SrMg8Ir4 (I4/mmm), neutral Mg interstitial, 52-atom cell by hybrid DFT (HSE06) → density of states within about 0.4 eV of the Fermi energy 0.410 states/eV per atom
Cr$_{3}$Se$_{4}$ (P-1), neutral Se-site vacancy (VSe) (4-fold site), 28-atom cell by DFT (r2SCAN) → density of states within about 0.4 eV of the Fermi energy 0.335 states/eV per atom, total magnetization of the cell 0.054 Bohr magnetons, maximum spin magnetic moment on a single atom 3.258 Bohr magnetons